Ni2Si thermal ALD (Ni(PF3)4 → SiH4 → H2) on Ni-terminated delta-Ni2Si(100) (b < a < c), doses: 10 Pa for 2 s then 100 Pa for 10 s then 100 Pa for 10 s, with 5 s purges by a mean-field microkinetic model on optB88-vdW//rev-vdW-DF2 (worse than guessing on published processes) (remark: this model missed its lab check; growth from the precursor alone may be false; saturation is unsure, as dense layers rebuild the surface; unlimited, CVD-like growth from an endless supply of gas, off the film's composition; not yet steady) → net per-cycle Ni growth at 100 °C 1.3 atoms/nm², net per-cycle Si growth at 100 °C 2.6 atoms/nm², net per-cycle Ni growth at 200 °C 0.80 atoms/nm², net per-cycle Si growth at 200 °C 1.6 atoms/nm², net per-cycle Ni growth at 300 °C 0.74 atoms/nm², net per-cycle Si growth at 300 °C 1.5 atoms/nm²
isolated palladium adatom on the clean (0001) face of alpha-phase Al2O3 by r²SCAN+rVV10 (remark: this method missed its lab check on barriers) → activation energy for adatom hopping along the easiest direction 0.302 eV
interstitial Ni in amorphous Ga2O3, charge +2, Fermi level at mid-gap, mean over cells' lowest sites by PBEsol on r²SCAN geometries (remark: not checked against measurements; a learned potential made the glass) → incorporation energy with respect to bulk Ni -0.38 eV, E_sol (ref. free Ni atom) -5.84 eV
Na_W in a-WSi2, mean over sites by PBEsol on r²SCAN geometries (remark: not checked against measurements; a learned potential made the glass; the glass settled further at some sites) → E_sub (vs. bulk Na and bulk W) 2.17 eV
non-crystalline Ga2O3, O atom (bonded to 3 Ga; 3.68 Å from the defect) (the higher in coupling of 2 such) at an O vacancy (charge 0; the missing O was bonded to 4 Ga; nearest metals Ga at 2.0 Å, Ga at 2.1 Å, Ga at 2.3 Å, Ga at 2.3 Å and Ga at 3.1 Å) by LAK on r²SCAN geometries (remark: such values missed their lab check; a learned potential made the glass) → electric quadrupole coupling constant C_Q of the O-17 nucleus 5.16 MHz
TiSi2(C54)(001), rearranged from the bare surface, at 11.5 adsorbed F per nm², reaction HF(g) → F(surface) + 1/2 H2(g), 1.57 nm² cell by rev-vdW-DF2//r²SCAN+rVV10 (remark: not checked against measurements; a rebuilt layer, which a real surface needn't reach) → coverage-averaged reaction energy, 0 → this coverage -1.45 eV
reaction Rh(CH2CHCHCH2)(Cp)* → Rh(Cp)* + CH2CHCHCH2* on Rh(111) precovered with 7.6 CO per nm², 1.57 nm² cell by rev-vdW-DF2 (remark: this method missed its lab check on clean surfaces' barriers; a lower path may have been missed; DFT didn't follow the whole path) → saddle-point energy with respect to the gaseous reactant -1.39 eV
amorphous In-Ga-Zn oxide (In:Ga:Zn = 2:3:1), O atom (neighbours Ga at 1.87 Å (which has 4 O), Ga at 1.94 Å (5 O), In at 2.29 Å (6 O)), defect-free, quenched sample 5, 1 eV broadening, energy scale calibrated to ZnO's measured peak by LAK with a full core hole on r²SCAN geometries (remark: such values missed their lab check; a learned potential made the glass) → O K-edge XANES onset energy at σ = 0.25 Mb 531.94 eV, spectral centroid Ec of the oxygen K-edge absorption in the range 528 to 548 eV 538.35 eV, position of the 1st of 4 absorption peaks at the O K edge 533.8 eV, energy of the 2nd of 4 maxima in the oxygen K-edge X-ray absorption spectrum 536.9 eV, hν at O K-edge XAS peak 3 of 4 539.4 eV, 4th peak energy in O K-XANES (of 4 peaks) 544.4 eV
layered hexagonal (held flat) Al0.75Sc0.25N with Zr on 6.25% of the cation sites and compensating vacancies on 2.08% of the cation sites, clamped to the wurtzite phase's (0001) plane at -1% biaxial strain, one quasi-random Al32Sc12Zr3N48 cell by r²SCAN+rVV10 → mean qB(Al) 2.52 e, mean qB(Sc) 1.85 e, mean qB(Zr) 2.30 e, mean qB(N) -2.28 e
scandium monosilicide (Cmcm), Si lattice sites left vacant at random, 6.2 per 100 lattice sites, or 12% of the Si sites, begun with parallel moments by GGA-PBEsol (remark: from only two cells; relaxed without spin) → d_min(Si–Si) 2.38 Å, d_min(Si–Sc) 2.67 Å, d_min(Sc–Sc) 3.22 Å
the gas-phase oxidative addition RhCl(CO) + PH3 → RhH(PH2)Cl(CO) by transition-state theory with Eckart tunneling on r²SCAN-D4//ωB97X-D3(BJ) (remark: the same calculation in ωB97M-V missed its lab check on rates; in ωB97M-V at 300 °C it's limited by collisions, so only an upper bound; needs a change of spin, so may be far slower; another path, which needs no crossing of spins, may set the rate; overstated, as the saddle lies below the reactants; may be far slower at low pressure) → log10 k_HPL (singlet pathway, T = 100 °C, k in cm³/molecule/s) -9.4, log10 k_HPL (singlet pathway, T = 200 °C, k in cm³/molecule/s) -9.3, log10 k_HPL (singlet pathway, T = 300 °C, k in cm³/molecule/s) -9.3, log10 k_HPL (singlet pathway, T = 400 °C, k in cm³/molecule/s) -9.3
a 4-atom Mg cluster on bare Ge(100), with buckled dimers (p(2×2)), unreacted with the surface by HSE06+D3(BJ)//r²SCAN+rVV10 (remark: the same calculation in r2SCAN+rVV10 missed its lab check; an atom lies within the surface; may include a change of the surface itself; the flat form isn't level) → ΔE(upright or heaped − flat-lying) 0.82 eV
MoF5 adsorbate on Si-terminated Mo3Si(110) bearing 7.4 Cl atoms nm⁻², 1.35 nm² cell by r²SCAN+rVV10//rev-vdW-DF2 (remark: the same calculation in rev-vdW-DF2 missed its lab check on clean surfaces; the layer rearranges into a higher form than its reference, and a lower one may exist; it may split as it lands; an adsorbed state may be short-lived) → E_ads − E_ads(clean surface), positive if weaker 1.57 eV
pristine (110) surface of rutile GeO2, ordered monolayer of the sulfonic acid C6H6O3S (R-SO3H → RSO3* + H*, R = phenyl, H* on a surface anion) by optB88-vdW on rev-vdW-DF2 geometries (remark: this kind of calculation missed its lab check; sensitive to the slab's thickness; at one density or more, not every molecule is bonded to the surface; at one density or more, protons moved, so the layer isn't quite the equation's product) → grafting density σ with minimum energy per molecule (σ = 2.8, 3.74 or 4.2) 2.80 molecules/nm²
the reaction Mo(C6H6)2(g) + 2 SiH2I2(g) → MoSi2(s) + 6 C2H2(g) + 2 H2(g) + 4 I(g) by optB88-vdW//rev-vdW-DF2 (remark: this method missed its lab check, putting depositions too far uphill) → reaction energy (electronic) 18.12 eV, Gibbs free energy of reaction at 200 °C and 1 bar partial pressure of each gas 11.51 eV, Gibbs free energy of reaction at 300 °C and 1 bar partial pressure of each gas 10.25 eV, Gibbs free energy of reaction at 400 °C and 1 bar partial pressure of each gas 8.98 eV
cuprite dicopper oxide, Pd interstitial by HSE06 hybrid DFT (remark: a lower state may be missing; a further charge may be stable; this method missed its lab check) → most positive thermodynamically stable charge state 1 e, q_min (lowest stable charge state) -1 e
single CuInP2S6-type layer of CuSbP2S6, in a form that is antipolar, with alternate rows of cells reversed, on the polar form's lattice by GGA-PBEsol (remark: not checked against measurements) → energy difference ΔE vs. the polar structure -12.2 meV per 10-atom cell
amorphous In-Ga mixed oxide with a molar In-to-Ga ratio of 1:1, O atom (bonded to 1 In and 2 Ga; 2.51 Å from the defect) at interstitial H (charge +1; as a hydroxyl; nearest metals Ga at 2.5 Å, In at 2.6 Å, Ga at 2.6 Å, Ga at 2.7 Å and In at 2.8 Å) by LAK on r²SCAN geometries (remark: such values missed their lab check; a learned potential made the glass; includes a lasting rearrangement of the glass) → electric quadrupole coupling constant C_Q of the O-17 nucleus 4.06 MHz
orthorhombic Hf0.5Zr0.5O2 sandwiched between two TiN(111) electrodes with 5.6 extra O/nm², Ti atom (bonded to 3 N at 2.03 to 2.08 Å, 1 O at 2.37 Å and 1 Si at 2.54 Å; bonded to the added Si; in the electrode's outer plane that the polarization points towards) at Si on Hf's site (2.0 Å into the orthorhombic Hf0.5Zr0.5O2 from the electrode's outer plane that the polarization points towards) in a stack by PBEsol ΔSCF on r²SCAN geometries (remark: atoms' shifts narrowly missed their lab check; one small model of the interface; the oxide has a head-to-head domain wall; includes a wider rearrangement of the stack; atoms move off their sites) → Ti 2p BE shift vs. the same atom without the defect -0.52 eV, Ti 2p initial-state shift referenced to the same atom without the defect -0.69 eV, final-state (screening) contribution to the Ti 2p binding energy shift relative to the same atom in the defect-free structure 0.17 eV
rutile stannic oxide, Au substitutional on Sn, in its lowest form at each charge by HSE06 hybrid DFT (remark: not checked against measurements) → P_min (q = +1, EF at VBM), lowest principal value of the elastic dipole tensor Pij (P > 0 for expansion) -7.7 eV, intermediate principal double-force moment of the defect (elastic dipole, positive = expansive), charge +1, Fermi level at the top of the valence band -3.3 eV, largest principal value of the elastic dipole tensor in charge state +1 with the Fermi level at the VBM (positive for lattice expansion) -2.3 eV
o-hafnium dioxide (Pca21), Ti substitutional on Hf, charge +1, spin 1/2, about C1 symmetry, nucleus: O with 3 Hf at 2.02 to 2.19 Å, 5.06 Å from the atom with the most spin by HSE06 hybrid DFT (remark: a lower, rearranged state exists; the electron may be partly the host's own) → ¹⁷O HFC principal value Aii (lowest in magnitude) 0.15 MHz, intermediate-magnitude principal value of the ¹⁷O hyperfine tensor 0.19 MHz, ¹⁷O principal hyperfine coupling constant (largest in magnitude) -7.96 MHz, core spin-polarisation contribution to A_iso(¹⁷O) 2.18 MHz
aqueous conversion of [Ti(C6H6O7)(OH)(H2O)2]⁺ (distorted octahedral, singlet, ligand bound by 1 alcohol O and 2 carboxyl O, protonated at carboxyl O ×2) to [Ti(C6H7O7)(OH)2(H2O)2]⁺ (octahedral, singlet, ligand bound by 1 alcohol OH and 1 carboxyl O, protonated at carboxyl O ×2 and coordinated alcohol O), balanced by liquid water; ligand, in any protonation state: citrate by ωB97M-V/SMD//B3LYP-D4 with no outer waters (remark: not checked against measurements) → standard-state Gibbs free energy change (25 °C) 17.7 kJ/mol
perovskite SrZrO3 with 1 Mg and 1 W both substituting for Zr per 8 formula units, lowest arrangement found, stress-free, space group P-1, pseudocubic axes a ≤ b ≤ c, single domain at 0 K and fixed strain by r²SCAN+rVV10 with PBEsol's Born charges and ε∞ (remark: this method missed its lab check) → ⟨εs⟩ 42.9, static dielectric constant ε0 in the a direction 48.0, static κ along the b axis 45.5, static relative permittivity along the c axis 35.2
reaction Hf(CH3O)(MeCp)* → Hf(MeCp)* + CH3O* on Hf/N-terminated HfN(100) by optB88-vdW//rev-vdW-DF2 (remark: the same calculation in rev-vdW-DF2 missed its lab check) → barrier height from the adsorbed reactant to the transition state 1.65 eV